Simulation summary

Within RPBE, Mn replacing Al at the θ-CuAl$_2$(001)/WC-type TaN(0001) coincidence interface (Al-terminated CuAl$_2$, Ta-terminated TaN) (Γ = 1/1.08 atoms/nm², 3:15 interface supercell, twisted by 15°, TaN lattice strained 0.1% and -3.7%) (remark: not checked against measurements; an idealized interface, with no sites tried inside the TaN) is found to have an energy of the solute at its most stable segregation site minus that on a substitutional site in bulk CuAl$_2$ of -0.38 eV.